Calculated properties

(001) TiO$_2$/HfO$_2$ SL (anatase), 3 and 1 cation planes in turn, stress-free, space group C2, the ideal anatase cell's axes a ≤ b, single domain at 0 K and fixed strain; PBEsol (remark: the same calculation in r2SCAN+rVV10 missed its lab check; functionals disagree on whether it's polar; the cell is polar, so this may be a frozen ferroelectric's response); lowest principal static permittivity: 21.2; middle principal static permittivity: 64.1; highest principal static permittivity: 73.2
Hf-doped rutile TiO$_2$ (1 Hf replacing Ti in 8 formula units), pseudomorphic (101) film on RuO$_2$, single-domain P-1 phase, ideal rutile frame, at 0 K and constant strain; r2SCAN+rVV10 with PBEsol's Born charges and ε∞ (remark: this method missed its lab check; a very soft mode makes the permittivity uncertain normal to the film; for one orientation of the dopants; undoped rutile TiO2 comes out much too soft); lowest principal static permittivity: 107; middle principal static permittivity: 147; highest principal static permittivity: 450
rutile TiO$_2$ supercell (8 formula units) with 1 B substituting for Ti and 1 F for O, lowest in energy of the configurations sampled, zero-stress P1 structure, undistorted rutile axes a ≤ b, monodomain at 0 K with strain held fixed; LDA (remark: the same calculation in r2SCAN+rVV10 missed its lab check; the cell is polar, so this may be a frozen ferroelectric's response; undoped rutile TiO2 comes out much too soft); lowest principal static permittivity: 55.9; middle principal static permittivity: 65.0; highest principal static permittivity: 89.9
perovskite CdTiO3, stress-free, space group Pna21, pseudocubic axes a ≤ b ≤ c, single domain at 0 K and fixed strain; PBEsol (remark: the same calculation in r2SCAN+rVV10 missed its lab check; the cell is polar, so this may be a frozen ferroelectric's response); lowest principal static permittivity: 77.9; middle principal static permittivity: 125; highest principal static permittivity: 131
perovskite SrTiO3 with 2 Nd for Sr and 1 Sr vacancy in 4 formula units, lowest arrangement found, stress-free, space group Cm, pseudocubic axes a ≤ b ≤ c, single domain at 0 K and fixed strain; r2SCAN+rVV10 with PBEsol's Born charges and ε∞ (remark: this method missed its lab check; a very soft mode makes the permittivity uncertain along one axis; functionals disagree over twofold along one direction; the cell is polar, so this may be a frozen ferroelectric's response; omits the quantum motion that keeps real SrTiO3 non-polar); lowest principal static permittivity: 95.6; middle principal static permittivity: 132; highest principal static permittivity: 328
perovskite-type SrTiO$_3$/SrZrO$_3$ superlattice with (001) interfaces, 1 and 1 cation planes in turn, stress-free, space group Pc, pseudocubic axes a ≤ b, single domain at 0 K and fixed strain; PBEsol (remark: the same calculation in r2SCAN+rVV10 missed its lab check; the cell is polar, so this may be a frozen ferroelectric's response; omits the quantum motion that keeps real SrTiO3 non-polar); lowest principal static permittivity: 37.8; middle principal static permittivity: 49.9; highest principal static permittivity: 61.6
RP-phase Sr$_3$Hf$_2$O$_7$, (001) film at +2% biaxial strain, space group Cmc21, the ideal Ruddlesden-Popper cell's axes a ≤ b, single domain at 0 K and fixed strain; PBEsol (remark: not checked against measurements; the cell is polar, so this may be a frozen ferroelectric's response); lowest principal static permittivity: 16.7; middle principal static permittivity: 27.8; highest principal static permittivity: 49.7
anatase-type TiO$_2$ containing 1 interstitial Li and 1 Ti-site Y for every 8 formula units, most stable configuration found, fully relaxed cell, monoclinic Cm, parent anatase axes with a ≤ b, monodomain, constant strain, T = 0 K; LDA (remark: the same calculation in r2SCAN+rVV10 missed its lab check; a very soft mode makes the permittivity uncertain along one axis; functionals give different space groups; the cell is polar, so this may be a frozen ferroelectric's response); lowest principal static permittivity: 20.7; middle principal static permittivity: 42.7; highest principal static permittivity: 188
TiO$_2$:Al,Mo (rutile, 2 Al_Ti + 1 Mo_Ti in 8 f.u.), lowest-energy configuration found, relaxed at zero stress, space group Imm2, ideal rutile axes a ≤ b, single domain, clamped, 0 K; PBEsol (remark: the same calculation in r2SCAN+rVV10 missed its lab check; the cell is polar, so this may be a frozen ferroelectric's response; undoped rutile TiO2 comes out much too soft); lowest principal static permittivity: 25.3; middle principal static permittivity: 43.8; highest principal static permittivity: 51.4
perovskite polymorph of SrTiO$_3$, (110) film at -2% biaxial strain, space group Imm2, pseudocubic axes a ≤ b, single domain at 0 K and fixed strain; PBEsol (remark: the same calculation in r2SCAN+rVV10 missed its lab check; functionals disagree over twofold along one direction; functionals disagree on whether it's polar; the cell is polar, so this may be a frozen ferroelectric's response; omits the quantum motion that keeps real SrTiO3 non-polar); lowest principal static permittivity: 139; middle principal static permittivity: 338; highest principal static permittivity: 510
anatase TiO2 with 1 Ba for Ti and 1 O vacancy in 12 formula units, lowest arrangement found, stress-free, space group P1, the ideal anatase cell's axes a ≤ b, single domain at 0 K and fixed strain; PBEsol (remark: the same calculation in r2SCAN+rVV10 missed its lab check; the anatase cell is partly reconstructed); lowest principal static permittivity: 28.3; middle principal static permittivity: 44.0; highest principal static permittivity: 46.4
anatase polymorph of TiO$_2$ with 4 Al and 4 Ta incorporated substitutionally at Ti sites for every 8 formula units, lowest-energy configuration found, relaxed to zero stress, space group P2/c, parent anatase axes with a ≤ b, single domain at 0 K and constant strain; PBEsol (remark: the same calculation in r2SCAN+rVV10 missed its lab check); lowest principal static permittivity: 12.5; middle principal static permittivity: 13.5; highest principal static permittivity: 14.7
SrTiO$_3$ (perovskite, 8 f.u. cell, 4 Ba in place of Sr), one quasi-random cell, (111) film at +2% biaxial strain, space group Cc, pseudocubic axes a ≤ b ≤ c, single domain at 0 K and fixed strain; LDA (remark: the same calculation in r2SCAN+rVV10 missed its lab check; for one orientation of the dopants; the cell is polar, so this may be a frozen ferroelectric's response; omits the quantum motion that keeps real SrTiO3 non-polar); lowest principal static permittivity: 50.8; middle principal static permittivity: 79.2; highest principal static permittivity: 144
TiO$_2$:Al (rutile, 2 Al_Ti + 1 V_O in 16 f.u.), lowest arrangement found, (001) film at -1% biaxial strain, space group Fmm2, the ideal rutile cell's axes a ≤ b, single domain at 0 K and fixed strain; LDA (remark: the same calculation in r2SCAN+rVV10 missed its lab check; the rutile cell can't hold a distortion that may lower it; functionals disagree on whether it's polar; the cell is polar, so this may be a frozen ferroelectric's response; undoped rutile TiO2 comes out much too soft); lowest principal static permittivity: 57.5; middle principal static permittivity: 82.1; highest principal static permittivity: 307
TiO$_2$:Al,Ta (rutile, 1 Al_Ti + 1 Ta_Ti in 16 f.u.), lowest arrangement found, stress-free, space group Fmmm, the ideal rutile cell's axes a ≤ b, single domain at 0 K and fixed strain; r2SCAN+rVV10 with PBEsol's Born charges and ε∞ (remark: this method missed its lab check; functionals disagree over twofold along one direction; undoped rutile TiO2 comes out much too soft); lowest principal static permittivity: 181; middle principal static permittivity: 215; highest principal static permittivity: 259
RP-phase Ca$_2$TiO$_4$, (001) film at 0% biaxial strain, space group Pbca, the ideal Ruddlesden-Popper cell's axes a ≤ b, single domain at 0 K and fixed strain; LDA (remark: the same calculation in r2SCAN+rVV10 missed its lab check); lowest principal static permittivity: 17.5; middle principal static permittivity: 58.0; highest principal static permittivity: 68.7